Calculated properties

## Nb2Ru3Sn (#65)
r2SCAN meta-GGA results
net spin moment: 0.00 μ_B/atom

## GdPuSe2 (#166)
r2SCAN+rVV10 results
net spin moment: 0.34 μ_B/atom

## CaLaFeTaO6 (Pc)
r2SCAN+U results
net spin moment: 0.00 μ_B/atom

## BaO6RhSb (#149)
r2SCAN meta-GGA results
net spin moment: 0.00 μ_B/atom